| Compound | Case | Functional | Remark | Result |
|---|---|---|---|---|
| TiN(100) (clean surface) | tricarbonyl(trimethylenemethane)ruthenium adsorbed on a full inhibitor layer of butylamine (bound by BuNH2 → C4H10N* + ½ H2; 5.6 per nm²), less one molecule per cell,, 10 Pa gas pressure, 1.78 nm² cell | transition-state theory on r²SCAN+rVV10 | not checked against measurements; its electronic state is in doubt; with estimated vibrations | log10 of the equilibrium site occupancy (fraction of sites) by the intact molecule at 250 °C, neglecting reactions -7.2 |
| amorphous Al₂O₃ surface bearing 7.2 OH groups per nm² | bis(ethylcyclopentadienyl)ruthenium adsorbed on a full inhibitor layer of ethanol (bound by EtOH + OH* → C2H5O* + H2O; 5.4 per nm²), 10 Pa gas pressure, 1.11 nm² cell | transition-state theory on HSE06-D3(BJ)//r²SCAN+rVV10 | not checked against measurements; one patch of a glass that a learned potential made; the slab has a lower form; with estimated vibrations | log10 of the equilibrium site occupancy (fraction of sites) by the intact molecule at 250 °C, neglecting reactions -8.0 |
| bare W(110) | (cyclopentadienyl)trimethoxohafnium adsorbed on a full inhibitor layer of aniline (bound by aniline → C6H6N* + ½ H2; 2.0 per nm²), 1.48 nm² cell, gas at 10 Pa | transition-state theory on optB88-vdW//r²SCAN+rVV10 | not checked against measurements; with estimated vibrations | log10 of the equilibrium site occupancy (fraction of sites) by the intact molecule at 250 °C, neglecting reactions -3.9 |
| amorphous SiO2 with 4.1 OH per nm² | MoO2Br2 adsorbed on a full inhibitor layer of acetic acid (bound by AcOH + OH* → C2H3O2* + H2O; 3.4 per nm²), 1.45 nm² cell, gas at 10 Pa | transition-state theory on HSE06-D3(BJ)//r²SCAN+rVV10 | not checked against measurements; one patch of a glass that a learned potential made; the slab has a lower form; with estimated vibrations | log10 of the equilibrium site occupancy (fraction of sites) by the intact molecule at 400 °C, neglecting reactions -7.0 |
| amorphous Si3N4 with 4.3 NH2 and 4.3 NH per nm² | H2O adsorbed on a full inhibitor layer of hexafluoroacetylacetone (enol) (bound by Hhfac + NH2* → C5HO2F6* + NH3; 1.7 per nm²), 1.16 nm² cell, gas at 10 Pa | transition-state theory on optB88-vdW//r²SCAN+rVV10 | r2SCAN+rVV10 missed its lab check on layers' densities and losses; one patch of a glass that a learned potential made; the slab has a lower form | log10 of the equilibrium site occupancy (fraction of sites) by the intact molecule at 250 °C, neglecting reactions -8.2 |
| bare ruthenium(0001) | (ethylcyclopentadienyl)(pyrrolyl)ruthenium adsorbed on a full inhibitor layer of aniline (bound by aniline → C6H6N* + ½ H2; 1.9 per nm²), less one molecule per cell,, 10 Pa gas pressure, 1.57 nm² cell | transition-state theory on r²SCAN+rVV10 | not checked against measurements; with estimated vibrations | log10 of the equilibrium site occupancy (fraction of sites) by the intact molecule at 250 °C, neglecting reactions 0.0 |
| bare Cu(111) | bis(ethylcyclopentadienyl)ruthenium adsorbed on a full inhibitor layer of 1-hexyne (bound by BuCCH → C6H9* + ½ H2; 6.1 per nm²), 1.48 nm² cell, gas at 10 Pa | transition-state theory on rev-vdW-DF2//r²SCAN+rVV10 | not checked against measurements; with estimated vibrations | log10 of the equilibrium site occupancy (fraction of sites) by the intact molecule at 250 °C, neglecting reactions -11.7 |